Calculated properties

Formula & Space group & Functional & Result \\
\hline
K2AgO(NO3) & Pca2_1 & HSE06 & calculated direct band gap 2.16 eV \\
HfTa2O7 & Cm & r2SCAN+rVV10 & calculated direct band gap 3.60 eV \\
calcite-type cobalt(II) carbonate & - & HSE06 & calculated direct band gap 4.72 eV \\
La2YCuO5 & P2_1/m & r2SCAN & calculated direct band gap 3.20 eV \\
Li2Mg6FeGaO8(CO3)2 & Pc & r2SCAN+U & calculated direct band gap 2.05 eV \\
GaVO3 & P-1 & r2SCAN+U & calculated direct band gap 1.62 eV \\
Cs2HgPb & Cmcm & HSE06 & calculated direct band gap 0.37 eV; calculated band gap including spin-orbit coupling 0.52 eV \\
AlHfBO5 & C2/c & r2SCAN & calculated direct band gap 4.58 eV \\
Mg3SiO4F2 & Pnma & HSE06 & calculated direct band gap 7.19 eV \\
MnSc2O4(OH) & P1 & HSE06 & calculated direct band gap 3.10 eV \\
Cu3FeGaRh3O9 & P3m1 & HSE06 & calculated direct band gap 1.72 eV; ρ 6.61 g/cm3; energy relative to competing phases 40 meV atom⁻¹ \\
CsRbKAuPb3Sn & Pc & r2SCAN & calculated direct band gap 1.02 eV \\